Computed values

## reaction Ir(CH2CHCHCH2)(Cp)* → Ir(CH2CHCHCH)(Cp)* + H* on Ir(100)
optB88-vdW//rev-vdW-DF2 results
remark: the same calculation in rev-vdW-DF2 missed its lab check
activation barrier from the adsorbed reactant: 1.23 eV
energy of the transition state relative to the gas-phase reactant: -0.20 eV

## reaction CHCHC* → CHC* + CH* on Al/Cu-terminated η2-CuAl(001) (axes b < c < a)
RPBE//rev-vdW-DF2 results
remark: the surface itself rearranges; a much lower path may exist
activation barrier from the adsorbed reactant: 1.70 eV

## CH2C* → CHC* + H* on the Al-terminated NiAl(100) surface
RPBE//rev-vdW-DF2 results
activation barrier from the adsorbed reactant: 1.01 eV

## SiH3SiHSiH3–H bond-breaking step Si3H8* → SiH3SiHSiH3* + H* on Si-terminated NbSi2(10-12) with 7.8 CH3 nm⁻² preadsorbed, surface cell area 1.53 nm²
RPBE//rev-vdW-DF2 results
remark: the surface itself rearranges; it may split as it lands; the barrier may be too high, as the path starts above the reactants' lowest state; the layer rearranges into a higher form than its reference, and a lower one may exist; may include a further rebuilding of the surface; the reactant is unbound in this method, so this means little
activation barrier from the adsorbed reactant: 2.36 eV

## Mo(CO)6(ads) → Mo(CO)5(ads) + CO(ads) on Mo/Si-terminated t-MoSi2(110)
r²SCAN+rVV10//rev-vdW-DF2 results
remark: the same calculation in rev-vdW-DF2 missed its lab check; DFT didn't follow the whole path; the saddle is mainly another motion than the bond's breaking
activation barrier from the adsorbed reactant: 0.36 eV
energy of the transition state relative to the gas-phase reactant: -0.90 eV

## Ta(CH3)(NH3)Cl2* dissociation into Ta(NH3)Cl2* + CH3* on the nitrogen-terminated (10-11) surface of ε-TaN
r²SCAN+rVV10//rev-vdW-DF2 results
remark: the same calculation in rev-vdW-DF2 missed its lab check
activation barrier from the adsorbed reactant: 0.63 eV

## reaction Al(CH3)3Br* → Al(CH3)3* + Br* on Al-terminated D023-ZrAl3(110)
rev-vdW-DF2 results
remark: this method missed its lab check; only an estimate, as no saddle converged
activation barrier from the adsorbed reactant: 0.09 eV

## reaction Ti(N(CH3)2)Cl* → Ti(N(CH3)2)* + Cl* on Si/Ti-terminated C54-TiSi2(131) (axes a < b < c)
r²SCAN+rVV10//rev-vdW-DF2 results
remark: the same calculation in rev-vdW-DF2 missed its lab check; the saddle has no imaginary mode on a rigid slab
activation barrier from the adsorbed reactant: 1.42 eV

## C–SiI3 bond scission in cyclo[C(CH2CH3)(SiI3)CHCHCHCH]* giving (EtCp)* + SiI3* on Ni/Si-terminated NiSi(010) (lattice axes b < a < c)
r²SCAN+rVV10//rev-vdW-DF2 results
remark: the same calculation in rev-vdW-DF2 missed its lab check; the surface itself rearranges
activation barrier from the adsorbed reactant: 0.84 eV
energy of the transition state relative to the gas-phase reactant: -1.69 eV

## reaction Rh(EtCp)(chd)* → Rh(chd)* + (EtCp)* on Rh(211) precovered with 7.9 O per nm², 1.78 nm² cell, chd: 1,3-cyclohexadiene
r²SCAN+rVV10//rev-vdW-DF2 results
remark: the same calculation in rev-vdW-DF2 missed its lab check on clean surfaces' barriers; the layer rearranges into a higher form than its reference, and a lower one may exist; an adsorbate's ring lies on the surface, and has nearly left its metal; a lower path may have been missed; the slab's lower magnetic state isn't used
activation barrier from the adsorbed reactant: 0.47 eV

## elementary step CH3N(C)CHCH(O)N(CH3)CH3* + * → CH3N(C)CHCH(O)N(CH2)CH3* + H* on Co(0001)
RPBE//rev-vdW-DF2 results
activation barrier from the adsorbed reactant: 1.19 eV

## the reaction SiCl3N(CH3)2* → N(CH3)2* + SiCl3* on Co/Si-terminated CoSi2(110)
r²SCAN+rVV10//rev-vdW-DF2 results
remark: the same calculation in rev-vdW-DF2 missed its lab check; DFT didn't follow the whole path
activation barrier from the adsorbed reactant: 0.62 eV
energy of the transition state relative to the gas-phase reactant: -0.18 eV

## HCHO* dissociation into HCO* + H* on the Ru(0001) surface at an acac coverage of 2.5 nm⁻², 1.59 nm² cell, acac: acetylacetonate
optB88-vdW//rev-vdW-DF2 results
remark: the same calculation in rev-vdW-DF2 missed its lab check on clean surfaces' barriers
activation barrier from the adsorbed reactant: 0.49 eV

## H elimination step Mo(N(CH3)2)4(ad) → Mo(CH3NCH2)(N(CH3)2)3(ad) + H(ad) on Al-modified Mo(321) (5.4 Al adatoms/nm²), surface cell area 1.67 nm²
rev-vdW-DF2 results
remark: this method missed its lab check on clean surfaces' barriers
activation barrier from the adsorbed reactant: 0.21 eV
energy of the transition state relative to the gas-phase reactant: -2.55 eV

## the reaction Al(Me-amd)Cl* → AlCl* + Me-amd* on Al/Ru-terminated RuAl(110), Me-amd: N,N'-dimethylacetamidinate
optB88-vdW//rev-vdW-DF2 results
remark: the same calculation in rev-vdW-DF2 missed its lab check
activation barrier from the adsorbed reactant: 0.20 eV

## splitting of Ta(CH3O)4* into Ta(CH3O)3* and CH3O* on the aluminum-terminated (110) face of Al3Ta already carrying 10.8 adsorbed oxygen atoms per square nanometer, surface cell area 1.4 nm²
RPBE//rev-vdW-DF2 results
remark: the surface itself rearranges; the layer rearranges into a lower form than its reference; the layer has a lower arrangement that the search missed; the barrier may be too high, as the path starts above the reactants' lowest state; the saddle has no imaginary mode on a rigid slab; counts from the reactant's rearranged layer; the barrier may be too low, as DFT didn't follow the whole path
activation barrier from the adsorbed reactant: 0.90 eV

## reaction Hf(NH2)CpCl2* → Hf(NH2)Cl2* + (Cp)* on Hf/N-terminated HfN(100)
r²SCAN+rVV10//rev-vdW-DF2 results
remark: the same calculation in rev-vdW-DF2 missed its lab check; close to its periodic image, so may depend on the cell's size
activation barrier from the adsorbed reactant: 0.84 eV

## elementary step CH3C(CH)O* + * → CH3C(C)O* + H* on Pt(111)
optB88-vdW//rev-vdW-DF2 results
remark: the same calculation in rev-vdW-DF2 missed its lab check
activation barrier from the adsorbed reactant: 0.82 eV

## Al(C2H5)3* → Al(C2H5)2* + C2H5* on acac-precovered (2.5 nm⁻²) Al/Sc-terminated Al3Sc(111), 2.03 nm² cell, acac: acetylacetonate
rev-vdW-DF2 results
remark: this method missed its lab check on clean surfaces' barriers; the layer rearranges into a higher form than its reference, and a lower one may exist
activation barrier from the adsorbed reactant: 0.66 eV

## elementary step Ni(CH2CHCH2)2(ads) → Ni(CH2CHCH2)(CH2CCH2)(ads) + H(ads) on CH2CHCH2-precovered (2.9 nm⁻²) δ-Ni2Si(100) with Ni termination, indexed in the b < a < c setting, surface cell area 1.05 nm²
r²SCAN+rVV10//rev-vdW-DF2 results
remark: the same calculation in rev-vdW-DF2 missed its lab check on clean surfaces' barriers; the layer rearranges into a higher form than its reference, and a lower one may exist
activation barrier from the adsorbed reactant: 1.08 eV
energy of the transition state relative to the gas-phase reactant: 0.07 eV

## surface reaction SiHCl3(a) → SiHCl2(a) + Cl(a) on the Si termination of TaSi2(10-12) in the presence of 11.8 preadsorbed Si atoms per nm², surface cell area 1.53 nm²
rev-vdW-DF2 results
remark: this method missed its lab check on clean surfaces' barriers
activation barrier from the adsorbed reactant: 0.57 eV
reverse activation barrier from the separately adsorbed products: 1.64 eV
energy of the transition state relative to the gas-phase reactant: 0.08 eV

## TiCl3–Cl bond-breaking step TiCl4* → TiCl3* + Cl* on Al-terminated Al3Ti(110) with 3.6 CH3CH(CH2)CH3 nm⁻² preadsorbed, surface cell area 1.4 nm²
optB88-vdW//rev-vdW-DF2 results
remark: the same calculation in rev-vdW-DF2 missed its lab check on clean surfaces' barriers; the layer rearranges into a higher form than its reference, and a lower one may exist; getting through the layer probably has a higher barrier
activation barrier from the adsorbed reactant: 1.08 eV
energy of the transition state relative to the gas-phase reactant: 0.26 eV

## the reaction Si3H8* → SiH3SiHSiH3* + H* on Si-terminated tetragonal WSi2(112) precovered with 6.4 Br per nm², 1.24 nm² cell
RPBE//rev-vdW-DF2 results
remark: the surface itself rearranges; the layer has a lower arrangement that the search missed; the layer rearranges into a higher form than its reference, and a lower one may exist; the reactant is unbound in this method, so this means little
activation barrier from the adsorbed reactant: 2.02 eV

## surface reaction SiH3SiH2* → SiH3* + SiH2* on the Si termination of HfSi(210) indexed with b < c < a
rev-vdW-DF2 results
remark: this method missed its lab check; an adsorbate has partly split
activation barrier from the adsorbed reactant: 0.79 eV